Computed values

LAK with a full core hole on r²SCAN geometries gives an O atom (neighbours Ga at 1.78 Å (which has 4 O), Ga at 1.98 Å (5 O), In at 2.11 Å (6 O)) in amorphous indium-gallium oxide (1:5 In:Ga) (melt-quench model no. 3, without defects, 1 eV smearing, energy calibration from the experimental ZnO peak position) (remark: such values missed their lab check; a learned potential made the glass) a photon energy at which the O K-edge absorption cross section first reaches 0.25 Mb of 532.24 eV, a centroid energy of the O K-edge absorption spectrum between 528 and 548 eV of 538.79 eV, a photon energy of the 1st of 4 absorption maxima at the oxygen K edge of 534.1 eV, an O K-edge absorption peak energy (2nd of 4 peaks) of 537.3 eV, a position of the 3rd of 4 oxygen K-edge X-ray absorption peaks of 540.9 eV and an E_peak (O K-edge XAS, peak 4 of 4) of 544.5 eV.
r²SCAN with a full core hole predicts that an O atom (neighbours Ga at 1.90 Å (which has 4 O), In at 2.13 Å (5 O), In at 2.23 Å (6 O), In at 2.43 Å (6 O)) in amorphous InGaZnO4 of low density (4.75 g/cm³) (defect-free, quenched sample 8, rearranged to a lower form, 1 eV broadening, energy scale calibrated to ZnO's measured peak) (remark: such values missed their lab check; a learned potential made the glass) has a photon energy at which the O K-edge absorption cross section first reaches 0.25 Mb of 531.95 eV, a centroid energy of the O K-edge absorption spectrum between 528 and 548 eV of 538.51 eV, a photon energy of the 1st of 4 absorption maxima at the oxygen K edge of 533.5 eV, an O K-edge absorption peak energy (2nd of 4 peaks) of 534.6 eV, a position of the 3rd of 4 oxygen K-edge X-ray absorption peaks of 539.9 eV and an E_peak (O K-edge XAS, peak 4 of 4) of 546.4 eV.
r²SCAN with half a core hole predicts that an O atom (neighbours Ga at 1.86 Å (which has 4 O), Ga at 1.91 Å (4 O), In at 2.13 Å (5 O)) in amorphous InGaZnO_x (In/Ga/Zn molar ratio 2/3/1) (defect-free melt-quenched model 7, after rearrangement to a lower-energy configuration, 1 eV broadening, energies calibrated against the measured peak of ZnO) (remark: such values missed their lab check; a learned potential made the glass) has a photon energy at which the O K-edge absorption cross section first reaches 0.25 Mb of 532.59 eV, a centroid energy of the O K-edge absorption spectrum between 528 and 548 eV of 538.85 eV, a photon energy of the 1st of 2 absorption maxima at the oxygen K edge of 537.1 eV and an O K-edge absorption peak energy (2nd of 2 peaks) of 546.7 eV.
LAK with a full core hole on r²SCAN geometries gives an O atom (neighbours Ga at 1.86 Å (which has 4 O), Ga at 1.87 Å (5 O), Ga at 1.91 Å (4 O); 3.06 Å from the defect) at an O vacancy (charge +2; the missing O was bonded to 2 Ga; nearest metals Ga at 1.9 Å, Ga at 2.7 Å, Ga at 2.8 Å, In at 2.8 Å and Ga at 3.1 Å) in amorphous In-Ga oxide (In:Ga = 1:2) (1 eV broadening, energy scale calibrated to ZnO's measured peak) (remark: such values missed their lab check; a learned potential made the glass) a photon energy at which the O K-edge absorption cross section first reaches 0.25 Mb of 533.20 eV, a centroid energy of the O K-edge absorption spectrum between 528 and 548 eV of 539.04 eV, a photon energy of the 1st of 2 absorption maxima at the oxygen K edge of 534.9 eV and an O K-edge absorption peak energy (2nd of 2 peaks) of 538.6 eV.
r²SCAN with half a core hole gives an O atom (neighbours In at 2.06 Å (which has 5 O), In at 2.07 Å (5 O), In at 2.15 Å (6 O)) in amorphous InGaZnO_x (In/Ga/Zn molar ratio 3/2/1) (melt-quench model no. 8, without defects, 1 eV smearing, energy calibration from the experimental ZnO peak position) (remark: such values missed their lab check; a learned potential made the glass) a photon energy at which the O K-edge absorption cross section first reaches 0.25 Mb of 531.06 eV, a centroid energy of the O K-edge absorption spectrum between 528 and 548 eV of 538.34 eV, a photon energy of the 1st of 3 absorption maxima at the oxygen K edge of 533.0 eV, an O K-edge absorption peak energy (2nd of 3 peaks) of 535.1 eV and a position of the 3rd of 3 oxygen K-edge X-ray absorption peaks of 540.4 eV.
LAK with a full core hole on r²SCAN geometries predicts that an O atom (of a hydroxyl; neighbours Zn at 2.02 Å (which has 4 O), Zn at 2.11 Å (5 O), Zn at 2.12 Å (4 O); H at 0.968 Å; 0.97 Å from the defect) at interstitial H (charge +1; as a hydroxyl; nearest metals Zn at 2.3 Å, Zn at 2.4 Å, Zn at 2.5 Å, Zn at 2.7 Å and Zn at 2.7 Å) in amorphous gallium-zinc oxide (1:5 Ga:Zn) (broadened by 1 eV, energy scale aligned to the experimental peak of ZnO) (remark: such values missed their lab check; a learned potential made the glass; includes a lasting rearrangement of the glass) has a photon energy at which the O K-edge absorption cross section first reaches 0.25 Mb of 533.27 eV, a centroid energy of the O K-edge absorption spectrum between 528 and 548 eV of 539.34 eV, a photon energy of the 1st of 2 absorption maxima at the oxygen K edge of 535.3 eV and an O K-edge absorption peak energy (2nd of 2 peaks) of 540.5 eV.
r²SCAN with a full core hole predicts that an O atom (neighbours Ga at 1.90 Å (which has 6 O), Ga at 1.93 Å (5 O), In at 2.06 Å (6 O)) in amorphous In-Ga oxide (In:Ga = 2:1) (defect-free, quenched sample 2, 1 eV broadening, energy scale calibrated to ZnO's measured peak) (remark: such values missed their lab check; a learned potential made the glass) has a photon energy at which the O K-edge absorption cross section first reaches 0.25 Mb of 532.18 eV, a centroid energy of the O K-edge absorption spectrum between 528 and 548 eV of 539.04 eV, a photon energy of the 1st of 3 absorption maxima at the oxygen K edge of 534.3 eV, an O K-edge absorption peak energy (2nd of 3 peaks) of 537.9 eV and a position of the 3rd of 3 oxygen K-edge X-ray absorption peaks of 541.5 eV.
r²SCAN with a full core hole gives an O atom (neighbours Ga at 1.81 Å (which has 4 O), Ga at 1.96 Å (5 O), Ga at 2.00 Å (5 O)) in amorphous gallium-zinc oxide (5:1 Ga:Zn) (melt-quench model no. 6, without defects, 1 eV smearing, energy calibration from the experimental ZnO peak position) (remark: such values missed their lab check; a learned potential made the glass) a photon energy at which the O K-edge absorption cross section first reaches 0.25 Mb of 532.77 eV, a centroid energy of the O K-edge absorption spectrum between 528 and 548 eV of 538.88 eV, a photon energy of the 1st of 3 absorption maxima at the oxygen K edge of 534.5 eV, an O K-edge absorption peak energy (2nd of 3 peaks) of 540.5 eV and a position of the 3rd of 3 oxygen K-edge X-ray absorption peaks of 544.3 eV.
LAK with a full core hole on r²SCAN geometries predicts that an O atom (neighbours Ga at 1.81 Å (which has 4 O), In at 2.07 Å (6 O), In at 2.17 Å (5 O)) in amorphous indium-gallium oxide (1:1 In:Ga) (melt-quench model no. 5, without defects, 1 eV smearing, energy calibration from the experimental ZnO peak position) (remark: such values missed their lab check; a learned potential made the glass) has a photon energy at which the O K-edge absorption cross section first reaches 0.25 Mb of 531.91 eV, a centroid energy of the O K-edge absorption spectrum between 528 and 548 eV of 538.56 eV, a photon energy of the 1st of 4 absorption maxima at the oxygen K edge of 533.3 eV, an O K-edge absorption peak energy (2nd of 4 peaks) of 535.0 eV, a position of the 3rd of 4 oxygen K-edge X-ray absorption peaks of 538.9 eV and an E_peak (O K-edge XAS, peak 4 of 4) of 541.8 eV.
LAK with a full core hole on r²SCAN geometries predicts that an O atom (neighbours Ga at 1.85 Å (which has 4 O), Zn at 2.10 Å (4 O), Zn at 2.11 Å (4 O), In at 2.48 Å (6 O); 1.64 Å from the defect) at an O vacancy (charge +2; the missing O was bonded to 1 In, 1 Ga and 2 Zn; nearest metals Zn at 1.9 Å, Zn at 2.2 Å, Ga at 2.4 Å, In at 2.6 Å and Zn at 3.1 Å) in amorphous InGaZnO_x (In/Ga/Zn molar ratio 5/1/6) (broadened by 1 eV, energy scale aligned to the experimental peak of ZnO) (remark: such values missed their lab check; a learned potential made the glass) has a photon energy at which the O K-edge absorption cross section first reaches 0.25 Mb of 531.82 eV, a centroid energy of the O K-edge absorption spectrum between 528 and 548 eV of 538.15 eV, a photon energy of the 1st of 3 absorption maxima at the oxygen K edge of 533.6 eV, an O K-edge absorption peak energy (2nd of 3 peaks) of 535.9 eV and a position of the 3rd of 3 oxygen K-edge X-ray absorption peaks of 538.8 eV.
LAK with a full core hole on r²SCAN geometries gives an O atom (of a hydroxyl; neighbours Ga at 1.98 Å (which has 4 O), In at 2.24 Å (5 O), In at 2.31 Å (6 O); H at 1.031 Å; 1.03 Å from the defect) at interstitial H (charge +1; as a hydroxyl; nearest metals In at 2.6 Å, In at 2.7 Å, Ga at 2.7 Å, In at 2.8 Å and In at 3.0 Å) in amorphous InGaZnO_x (In/Ga/Zn molar ratio 2/1/2) (broadened by 1 eV, energy scale aligned to the experimental peak of ZnO) (remark: such values missed their lab check; a learned potential made the glass) a photon energy at which the O K-edge absorption cross section first reaches 0.25 Mb of 532.92 eV, a centroid energy of the O K-edge absorption spectrum between 528 and 548 eV of 539.93 eV, a photon energy of the 1st of 2 absorption maxima at the oxygen K edge of 534.4 eV and an O K-edge absorption peak energy (2nd of 2 peaks) of 540.2 eV.